First-principles data

At the r2SCAN molecular dynamics level, the O PKA in MgO (magnesium oxide) (space group No. 225) (E_PKA = 42.8 eV, one run, T = 0 K, 184 atoms, CN = 6 (Mg), initial velocity along [0.2 -0.44 1], 26° off the PKA→bonded neighbor vector, impact parameter b = 0.8 Å to Mg 4.6 Å ahead) shows a PKA displacement at t = 27.8 fs of 3.37 Å, a PKA displacement at t = 41.82 fs of 3.51 Å, a PKA displacement at t = 63.94 fs of 3.13 Å, a PKA displacement at t = 92.26 fs of 2.98 Å, a PKA displacement at t = 139.24 fs of 2.73 Å and a PKA displacement at t = 210.95 fs of 2.84 Å.
According to r2SCAN molecular dynamics, the N PKA in Si3N4 (silicon nitride) (β-Si3N4, PKA on a threefold axis and bonded to 3 Si, 182-atom supercell, 0 K, recoil away from one neighbor and ~3° off that bond axis, 58° from the direction to a bonded neighbor, 92° from the c axis, impact parameter 1.2 Å with the N atom 2.5 Å ahead, single trajectory, PKA energy 17.2 eV) has a PKA displacement at t = 292.62 fs of 2.91 Å.
According to r2SCAN molecular dynamics, the Si PKA in Si (silicon) (space group No. 227) (E_PKA = 11.9 eV, one run, T = 0 K, 144 atoms, CN = 4 (Si), initial velocity along [-0.33 -0.95 -1], 49° off the PKA→bonded neighbor vector, impact parameter b = 0.9 Å to Si 3.7 Å ahead) has a PKA displacement at t = 37.17 fs of 2.50 Å, a PKA displacement at t = 57.37 fs of 3.19 Å and a PKA displacement at t = 85.28 fs of 3.71 Å.
According to r2SCAN molecular dynamics, the C PKA in SiC (silicon carbide) (space group No. 216) (one simulation of a primary knock-on atom with 4 bonds to silicon, 0 K cell of 184 atoms, launched with 20.6 eV roughly 3° off [111] and 68° from head-on toward a bonded neighbor, launch line passing 1.6 Å from the silicon atom 3.2 Å ahead) has a PKA displacement at t = 2.47 fs of 0.44 Å, a PKA displacement at t = 3.72 fs of 0.66 Å, a PKA displacement at t = 5 fs of 0.87 Å, a PKA displacement at t = 7.71 fs of 1.28 Å, a PKA displacement at t = 10.72 fs of 1.67 Å and a PKA displacement at t = 16.45 fs of 2.22 Å.